Computed values

ZrZn₃ in P6₃/mmc, No. 194 by r2SCAN meta-GGA => lattice constant a 5.857 Å, lattice constant c 4.311 Å, density 7.452 g/cm³, mean distance to the nearest neighbour 2.707 Å, shortest distance between two atoms 2.674 Å